Computed values

According to r2SCAN meta-GGA, diffusion of Cr along the fcc Au Σ5 (310)[001] symmetric tilt GB (remark: this method missed its lab check; may depend on the cell's width; metastable, as the host can rebuild around the defect) has an excess energy of interstitial or interstitialcy Cr over the most favorable Cr state there of 0.67 eV.